HSE06 ΔSCF on r2SCAN+rVV10 geometries predicts that a V atom (in C3H7O2V; bonded to 2 O, and to 2 O of the surface) of the adsorbed product of the step O-H* + O-VO(OiPr)2* → (O)2VO(OiPr)* + iPrOH (earlier: VO(OiPr)3 binds at O-H and loses OiPr as iPrOH) on amorphous SiO2 with 4.1 OH per nm² (coverage 0.69 per nm²) (remark: its lab check passed, but had no case like this; one small patch, and a learned potential made the glass; the surface is metastable, as it has a lower form; its calibration, in a metal, may not carry over; the product may have lower forms; less sure, as electrons probably drifted into a level that the hole pulls down; less sure for a transition metal in a compound) has a V 2p3/2 BE (vs. E_vac of the adsorbate-free surface, one-point calibration to experiment) of 523.79 eV.